Simulation summary

ZrWN2 (R-3m, No. 166)
functional: PBE
heat of formation: -0.88 eV atom⁻¹

PtPdNi2Ge4 (Pm, No. 6)
functional: vdW-DF-C09
remark: doubtful: it includes the strain energy of another functional's geometry
heat of formation: -0.33 eV atom⁻¹

Co4Pd3Ni (Amm2, No. 38)
functional: PBE
remark: doubtful: it includes the strain energy of another functional's geometry
heat of formation: 0.08 eV atom⁻¹

Cs3NbAl2C3 (P-62m, No. 189)
functional: RPBE
remark: doubtful: it includes the strain energy of another functional's geometry
heat of formation: 0.44 eV atom⁻¹

HfZr2NbO8 (I-42m, No. 121)
functional: PBEsol
heat of formation: -3.28 eV atom⁻¹

MoSiC2 (P3m1), P3m1 order with 38% unlike pairs
functional: PET-MAD-S 1.6 (machine-learned potential)
heat of formation: 0.17 eV atom⁻¹

TiNbS3Se (P3m1, No. 156)
functional: r2SCAN+rVV10
remark: doubtful: it includes the strain energy of another functional's geometry
heat of formation: -1.25 eV atom⁻¹

Ba2MgCl6 (P-3m1, No. 164)
functional: BLYP+D3(BJ)
remark: doubtful: it includes the strain energy of another functional's geometry
heat of formation: -2.73 eV atom⁻¹